{"compound": "(0001)-oriented wurtzite-phase ZnO, surface-hydroxylated to 5.6 bridging OH groups/nm²", "system": "S atom (in SH; bonded to H, and to Zn of the surface) of the adsorbed product of the step OH* + H2S → SH* + H2O, θ = 0.92 nm⁻²", "method": "r2SCAN+rVV10", "remark": "the slab has an unscreened polarization field; the product may have lower forms", "r(S-H) [Å]": 1.34, "S(adsorbate)-Zn(surface) bond distance [Å]": 2.28, "Δz above the uppermost heavy atom of the adsorbate-free surface [Å]": 1.0}